With HISS, we obtain for a near-interface V_O at the 4H-SiC(11-20)/SiO$_2$ interface (0.6 Å into the amorphous SiO2 from interface 1) (remark: one site in one model; the same calculation in HSE06 missed its lab check) a Fermi level above the 4H-SiC VBM at which charge states +2 and +1 have equal formation energy of 0.33 eV and a Fermi level above the 4H-SiC VBM at which charge states +1 and 0 have equal formation energy of 0.33 eV.